{"formula": "amorphous HfO2 with 6.7 OH per nm²", "case": "band of the bend of OH bonded to two Hf (mixed with the antisymmetric Hf-O stretch of O bonded to two Hf; the 4th highest in wavenumber of 5 such; one mode per cell) at the reacting site before the step O-HfCl3* + H2O → O-HfCl2(OH)* + HCl (earlier: HfCl4 binds at O-H and loses Cl as HCl), 1.2 nm² cell", "xc": "r2SCAN+rVV10", "remark": "one small patch, and a learned potential made the glass", "fraction of the band's vibrational character from the assigned motion [%]": 77}
{"formula": "(101) surface of α-cristobalite SiO2 with 4.9 Q³ silanols/nm²", "case": "band of the rock of CH3 bonded to C (mixed with the rock of CH2 bonded to C and N; the 2nd highest in wavenumber of 3 such; one mode per cell) at the reacting site after the step O-H* + SiMe3(NEt2) → O-SiMe2(NEt2)* + CH4, lateral cell size 1.6 nm²", "xc": "r2SCAN+rVV10", "remark": "the product may have lower forms", "fraction of the band's vibrational character from the assigned motion [%]": 47}